compound; symmetry; case; theory; remark; result
calcium gold germanide (Ca2AuGe2); C2/m; Ta at the Ca position (11-fold site), 1 in 12; WC; doubtful: it includes the strain energy of another functional's geometry; substitution energy 3.29 eV
yttrium antimonide (Y2Sb); I4/mmm; (100) facet, 8.7 Å film; HSE; -; calculated electronic band gap 0.00 eV
strontium calcium tin telluride (SrCaSn2Te4); P2/m; neutral Sn-on-Te antisite defect (next to 2 Ca, 3 Sn and 1 Sr), 32-atom cell; DD-RSH-CAM; doubtful: the moment doesn't fit the electron count, so bands are partly filled on this k-mesh; "calculated widest band gap in the vicinity of the Fermi level 1.045 eV; calculated E_gap (HOMO-LUMO) 0.000 eV; net spin magnetisation per cell 1 Bohr magnetons; highest spin magnetic moment among all atomic sites 0.245 Bohr magnetons"
gold silver indium antimonide (Au5Ag2In6Sb2); P1; neutral vacant Sb site (10-fold site), 30-atom cell, from the pure elements; r²SCAN; doubtful: it includes the strain energy of another functional's geometry; formation energy 0.73 eV